First-principles data

MACE-MPA-0 (machine-learned potential) predicts that the (100) surface of NbAs (I41md) (8.6 Å film) has a surface energy per unit area of 2.07 J/m².
PET-OMat-S (machine-learned potential) predicts that the (11-20) surface plane of rhombohedral C3Hf4N (R-3m) (4.9 Å thick layer) has a surface energy per unit area of 3.45 J/m².